Simulation summary

Within r²SCAN, Cs<sub>2</sub>BaI<sub>4</sub>(010) in No. 12 (5.1 Å slab) is found to have an ionization energy of 6.31 eV.
Within r²SCAN, In<sub>6</sub>HgTe<sub>4</sub>(110) in No. 2 (4.0 Å slab) is found to have an ionization energy of 4.84 eV.
Within TPSS, K<sub>2</sub>TiBr<sub>4</sub>I<sub>2</sub>(001) in No. 12 (18.7 Å slab) is found to have an ionization energy of 6.06 eV.
KTlSe<sub>3</sub>(110) in No. 36 (18.0 Å slab) was studied in r²SCAN, where its ionization energy equals 4.86 eV.
The (100) surface of Ga2AlNP2 in I-4m2 (7.3 Å film) was studied in HSE06, where its ionization energy equals 5.59 eV.
Within GAM, BaAgSb(100) in No. 109 (4.7 Å slab) is found to have an ionization energy of 2.43 eV.
A (010) surface slab of manganese(II) orthogermanate (Mn<sub>2</sub>GeO<sub>4</sub>) (ca. 14 Å thick, outermost manganese exchanged for magnesium) was studied in r²SCAN, where its ionization energy equals 4.19 eV.
A sheet of In4Se3S in Pm (2 layers) was studied in r²SCAN+D3(BJ) (remark: doubtful), where its ionization energy equals 5.91 eV.
RbAu<sub>2</sub>PSe<sub>4</sub>(010) in No. 23 (12.0 Å slab) was studied in PBEsol+D3(BJ), where its ionization energy equals 5.23 eV.
Within r²SCAN, CsSnF<sub>2</sub>Br(010) in No. 8 (7.1 Å slab) is found to have an ionization energy of 5.91 eV.
An atomically thin sheet of In<sub>5</sub>GaTeSe<sub>5</sub> in No. 8 (thickness 1 layer) was studied in HSE06+D3 (remark: doubtful), where its ionization energy equals 6.21 eV.
MgY<sub>2</sub>F<sub>8</sub>(001) in No. 12 (12.9 Å slab) was studied in HISS, where its ionization energy equals 10.34 eV.
CuAlSSe(010) in No. 9 (3.8 Å slab) was studied in LDA, where its ionization energy equals 6.12 eV.
Within PBEsol, Fr<sub>2</sub>NiCl<sub>6</sub>(110) in No. 225 (3.6 Å slab) is found to have an ionization energy of 6.44 eV.
An atomically thin sheet of Mo<sub>3</sub>S<sub>2</sub>Se<sub>4</sub> in No. 8 (thickness 1 layer) was studied in r²SCAN+D3(BJ) (remark: doubtful), where its ionization energy equals 5.51 eV.
Within vdW-DF3-opt1, the (100) surface of NaBeP in P4/nmm (9.4 Å film) is found to have an ionization energy of 3.82 eV.
CdHg<sub>4</sub>Se<sub>3</sub>Te<sub>2</sub>(100) in No. 44 (4.5 Å slab) was studied in PBEsol, where its ionization energy equals 5.19 eV.
Within PBEsol, GaAlAsSb(11-20) in No. 160 (4.2 Å slab) is found to have an ionization energy of 5.20 eV.
Within HSEsol, K<sub>4</sub>BeP<sub>2</sub>(11-20) in No. 166 (11.0 Å slab) is found to have an ionization energy of 2.87 eV.
Within r²SCAN, V<sub>2</sub>Se<sub>3</sub>(010) in No. 11 (9.8 Å slab) is found to have an ionization energy of 5.22 eV.
The (100) surface of LiFeCl4 in I-4 (5.6 Å film) was studied in PBEsol, where its ionization energy equals 7.46 eV.
Within PBEsol, the (010) surface of KCNS in Pbcm (16.4 Å film) is found to have an ionization energy of 5.95 eV.
HgZn<sub>2</sub>Se<sub>3</sub>(010) in No. 9 (18.5 Å slab) was studied in HSE06, where its ionization energy equals 6.11 eV.
double perovskite Ca<sub>2</sub>NiWO<sub>6</sub>(010) (11.0 Å slab) was studied in vdW-DF-cx, where its ionization energy equals 4.79 eV.